Computed values

r²SCAN+rVV10 gives In2Se3 (space group Cc, #9) an electron effective mass of 0.15 m0. In experiments on In2Se3 (phase not stated), the electron mass is 0.24 m_e.